DFT results

Within MACE-MPA-0+D3(BJ) (machine-learned potential), a neutral Se vacancy (site 2 of 2) in SnSSe (space group P3m1) (24-atom cell, from the pure elements) is found to have a formation enthalpy of 1.38 eV.